First-principles data

| Compound | Symmetry | System | Method | Remark | Work function [eV] |
|---|---|---|---|---|---|
| Nb2Co2In | P4/mbm | (100) surface plane, 3.5 Å slab | DFT (r2SCAN) | - | 4.17 |
| HfPdSb | Pnma | (010) surface, 10.9 Å film | DFT-PBEsol | - | 4.22 |
| Sc2AsSe | R-3m | (11-20) surface, 7.6 Å film | DFT-PBEsol | - | 3.66 |
| ReOF2 | C2/m | 2D slab, thickness 1 layer | HISS | doubtful: the run may have ended in a false, metastable or unconverged electronic or spin state | 7.49 |
| PtVMoSe6 | - | neutral Se-site vacancy (v_Se) (next to 2 Mo and 1 Pt) in a sheet, 27-atom supercell | DFT-PBEsol | doubtful | 5.24 |
| Co3Si | Pmmn | (100) surface plane, 4.0 Å slab | PBEsol+SOC | - | 5.01 |
| ScZrZn3 | Cmcm | (010) surface plane, 12.7 Å slab | DFT (r2SCAN) | - | 3.09 |
| BaMgAuZn | R3m | (11-20) surface plane, 7.0 Å slab | rev-vdW-DF2 | - | 3.23 |
| Zr2TiNbN4 | P-6m2 | (11-20) surface plane, 7.6 Å slab | BEEF-vdW | - | 3.97 |
| Fe2Pd6Cu | Fmmm | (010) surface plane, 10.9 Å slab | DFT (r2SCAN) | - | 4.71 |
| UCuPO | P4/nmm | (100) surface plane, 3.7 Å slab | DFT (r2SCAN) | - | 3.86 |
| YHfCoAs2 | P63mc | (10-10) surface, 10.4 Å film | DFT-PBEsol | doubtful | 3.59 |